Calculated properties

Q: What does PBEsol on HSE06 geometries give for the H–Hf complex (H(i)–Hf(Al)) in w-aluminium nitride (charge +1, spin 1/2, about Cs symmetry, nucleus: Al with 4 N at 1.88 to 1.90 Å, 3.63 Å from the atom with the most spin) (remark: this charge is never the stable one; the sign means little, as η is near 1)?
A: The ²⁷Al quadrupolar coupling constant is 1.62 MHz.